DFT results

[r2SCAN+SOC] CoGe2 [Cmce], biaxially strained by +0.75% in the (001) plane: average DOS within approximately ±0.4 eV of the Fermi level = 0.401 states/eV per atom
[optB88-vdW] Hf4In [Immm]: average DOS within approximately ±0.4 eV of the Fermi level = 1.055 states/eV per atom
[LDA] Sn7Ge3PbSi [P3m1]: average DOS within approximately ±0.4 eV of the Fermi level = 0.093 states/eV per atom, mixing enthalpy with respect to P3m1 Sn7Ge3Si2 and P3m1 Sn7Ge3Pb2 = 5.942 meV per atom
[r2SCAN] Sr4Sn2Si3Ge [Cm]: average DOS within approximately ±0.4 eV of the Fermi level = 0.348 states/eV per atom, max. Γ phonon freq. (computed cell) = 412.3 cm⁻¹, mixing enthalpy with respect to Cmmm Sr2SnGe2 and Cmmm Sr2SnSi2 = 0.310 meV per atom
[HSE06+D3(BJ)] GaSnSe [C2/m]: average DOS within approximately ±0.4 eV of the Fermi level = 0.202 states/eV per atom
[LDA] Ba4Mg3ZnAl2 [Cm]: average DOS within approximately ±0.4 eV of the Fermi level = 0.744 states/eV per atom, mixing enthalpy with respect to Immm Ba2Zn2Al and Immm Ba2Mg2Al = 11.98 meV per atom
[rVV10] PtTeS [P3m1]: average DOS within approximately ±0.4 eV of the Fermi level = 0.315 states/eV per atom, max. Γ phonon freq. (computed cell) = 252.3 cm⁻¹
[AM05] Cu3Rh [Immm]: average DOS within approximately ±0.4 eV of the Fermi level = 0.866 states/eV per atom
[PBEsol] NiRhSi4 [P4/mmm] (remark: doubtful): average DOS within approximately ±0.4 eV of the Fermi level = 0.238 states/eV per atom
[r2SCAN+rVV10] ScZrRuCo [P4mm]: average DOS within approximately ±0.4 eV of the Fermi level = 0.443 states/eV per atom
[r2SCAN] CrRu3 [Pm-3m]: average DOS within approximately ±0.4 eV of the Fermi level = 1.088 states/eV per atom
[N12] CrHfAs2 [P-3m1], under biaxial strain of +2% in the (0001) plane, other dimensions fixed: average DOS within approximately ±0.4 eV of the Fermi level = 0.539 states/eV per atom, highest spin moment of any atom = 2.348 μ_B, strain energy per atom = 10.72 meV per atom, mean in-plane stress σ_∥ (positive = tensile) = 5.056 GPa
[HSE12s+SOC] W: average DOS within approximately ±0.4 eV of the Fermi level = 0.297 states/eV per atom
[r2SCAN] Co8SiGe3 [Pm-3m]: average DOS within approximately ±0.4 eV of the Fermi level = 1.131 states/eV per atom
[LDA] Li3MgSc4Pt4 [P-1]: average DOS within approximately ±0.4 eV of the Fermi level = 0.615 states/eV per atom
[r2SCAN] hcp Cd [P63/mmc]: average DOS within approximately ±0.4 eV of the Fermi level = 0.216 states/eV per atom
[PBEsol] WNb2C2Si [P63/mmc]: average DOS within approximately ±0.4 eV of the Fermi level = 0.540 states/eV per atom, Voigt–Reuss–Hill shear modulus = 116.5 GPa, Hill-averaged Young's modulus = 303.6 GPa, elastic modulus C11 = 379.1 GPa, elastic modulus C12 = 192.1 GPa, elastic modulus C13 = 204.0 GPa
[LDA] HfNb2Ti3N6 [P312], on the lattice of HfNb2Mo3N6: average DOS within approximately ±0.4 eV of the Fermi level = 0.505 states/eV per atom
[PBEsol] Ta4AlGa3B4 [Cm] (remark: doubtful: it relaxed to a cell whose proportions differ from the given one's by over 8%): average DOS within approximately ±0.4 eV of the Fermi level = 0.357 states/eV per atom, Voigt–Reuss–Hill shear modulus = 120.8 GPa, Hill-averaged Young's modulus = 302.1 GPa, max. Γ phonon freq. (computed cell) = 837.6 cm⁻¹, mixing enthalpy with respect to Cmcm TaAlB and Cmcm TaGaB = -1.602 meV per atom, ν (Hill average) = 0.251
[WC] V2Ru [C2/m]: average DOS within approximately ±0.4 eV of the Fermi level = 0.805 states/eV per atom
[r2SCAN+D3(BJ)-ATM] PtTiNb2S8 [P3m1]: average DOS within approximately ±0.4 eV of the Fermi level = 0.364 states/eV per atom
[r2SCAN] Sn3Ge8C [P3m1]: average DOS within approximately ±0.4 eV of the Fermi level = 0.174 states/eV per atom
[BEEF-vdW] Y3PtAg2 [P4/mmm]: average DOS within approximately ±0.4 eV of the Fermi level = 0.784 states/eV per atom
[r2SCAN] Sr4Mn4Sn3Ge [I4mm] (remark: not the ground state): average DOS within approximately ±0.4 eV of the Fermi level = 0.503 states/eV per atom, near-E_F spin polarization = -47.46 %, highest spin moment of any atom = 4.381 μ_B